First-principles data

## a-InGaZnO4 (cooling rate 3 K/ps), Ga atom (bonded to 4 O; 2.72 Å from the defect) at interstitial H (charge -1; as H on metal; nearest metals In at 1.8 Å, Ga at 2.7 Å, Zn at 2.9 Å, Ga at 2.9 Å and In at 2.9 Å)
r2SCAN meta-GGA results
remark: not checked against measurements; a learned potential made the glass; usually not the lowest form at this charge; includes a lasting rearrangement of the glass; without the cell's charged background, about 0.2 eV higher per unit of positive charge; with the core hole its sign may differ
initial-state Ga 1s binding-energy shift (relative to its element's mean in the defect-free film): -0.08 eV
initial-state Ga 1s binding-energy shift (relative to the same atom without the defect): -0.05 eV